DFT results

| crystal | case | functional | remark | result |
|---|---|---|---|---|
| a free-standing (111) film of 5 cation layers cut from polar orthorhombic (Pca21) ZrO2 | polar axis c, with 1 × (F⁻ added on the positive face and H⁺ added on the negative face) per 46 Å² cell | one-shot HSE06 on r2SCAN+rVV10 orbitals and geometries | not checked against measurements; sensitive to the arrangement of H; the k-mesh can miss a band edge | electron affinity of the P+ face measured from the bulk EC 2.73 eV; bulk-referenced electron affinity (negative polarization face) 1.60 eV |
| Pca2_1 HfO2 (011) slab in vacuum (8 cation layers) | c as the polar axis, uptake of 1 HF per surface in a 37 Å² cell | r2SCAN+rVV10 | not checked against measurements; it may have no barrier to the lower form; sensitive to the arrangement of H; only metastable; the k-mesh can miss a band edge | electron affinity of the P+ face measured from the bulk EC 1.99 eV; bulk-referenced electron affinity (negative polarization face) 4.25 eV |
| isolated slab with 5 metal-atom layers built from bulk P21/c Hf0.5Zr0.5O2 in the (111) orientation | alternating Hf and Zr planes, 1 NH3 adsorbed per 49 Å² cell on each surface | r2SCAN+rVV10 | not checked against measurements; sensitive to the arrangement of H; the k-mesh can miss a band edge | χ (bulk CBM, two-surface average) 1.83 eV |